Within DFT (PBE), an ultrathin sheet of ordered WSe₀.₅Te₁.₅ (in-plane uniaxial ε = +1.5%, ⊥ shortest lattice translation) is found to have a lateral strain ε_lat (in-plane) of -0.242 %.
Within DFT (PBEsol), an ultrathin sheet of TiBr₃ (titanium tribromide) (uniaxial ε = +0.75% along the shortest lattice translation) is found to have a lateral strain ε_lat (in-plane) of -0.127 %.
Within r2SCAN meta-GGA, a sheet of Sn3Se4S2 (+2% uniaxial strain in its plane, at right angles to a shortest lattice vector) is found to have a lateral strain ε_lat (in-plane) of -0.507 %.
An ultrathin sheet of ordered Bi₂S₁.₅Te₁.₅ (in-plane uniaxial ε = +1%, ⊥ shortest lattice translation) was studied in DFT (PBEsol), where its lateral strain ε_lat (in-plane) equals -0.236 %.
An ultrathin sheet of Pd1 S3 Se3 Ta2 (in-plane uniaxial ε = +1.2%, ⊥ shortest lattice translation) was studied in DFT (PBE), where its lateral strain ε_lat (in-plane) equals -0.182 %.
An ultrathin sheet of VOBr (vanadium(III) oxybromide) (uniaxial ε = +1% along the shortest lattice translation) was studied in DFT (PBE), where its lateral strain ε_lat (in-plane) equals -0.398 %.
A sheet of GeSnS2Se2 (-2.4% uniaxial strain along a shortest lattice vector) was studied in r2SCAN meta-GGA, where its lateral strain ε_lat (in-plane) equals 0.627 %.
Within DFT (PBEsol), an ultrathin sheet of Br2 Cl1 Ni2 P1 (in-plane uniaxial ε = -3%, ⊥ shortest lattice translation) is found to have a lateral strain ε_lat (in-plane) of 0.244 %.